Computed values

Formula	Symmetry	System	Method	Result
CaPb3Se4	Cmmm	-	PBEsol	volume per atom 27.8 Å³/atom
Ba2LaNbO6	C2/m	+2% uniaxial strain along [010], other dimensions held	r2SCAN+D3(BJ)	calculated direct band gap 3.673 eV
TiCu2Cl6	R3	at the lattice parameters of Cu2SnCl6	r2SCAN+D3(BJ)	calculated direct band gap 1.028 eV
Ru7Rh	Cmm2	-	PBEsol	room-temperature resistivity 8.9 μΩ cm